DFT results

Compound  System  Theory  Remark  Result
substitutional In on an Hf site near the amorphous HfO2/amorphous In3GaZn2O8 interface  z = 2.1 Å into a-HfO2 (z = 0 at interface 1), bonding neighbors: 8 O  HSE06  one site in one model; a metastable level; this method missed its lab check  transition level above valence band of amorphous In3GaZn2O8 (0/-1) 0.71 eV; transition level below conduction band of amorphous In3GaZn2O8 (0/-1) 1.56 eV; transition level above valence band of amorphous HfO2 (0/-1) 1.14 eV; transition level below conduction band of amorphous HfO2 (0/-1) 4.41 eV
interstitial O near the interface of amorphous Al2O3 on amorphous In3GaZn2O8  6.2 Å into the amorphous In3GaZn2O8 from interface 2, bonded to 1 In + 2 O at charge +2, bonded to 2 In + 1 Zn at charge -2  TASK  one site in one model; a metastable level in HSE06; the glass itself may hold the carrier; the defect moves or rebonds away from this site; not converged with the cell's size; its depth differs with its charge; the same calculation in HSE06 missed its lab check  transition level above valence band of amorphous In3GaZn2O8 (-1/-2) 0.51 eV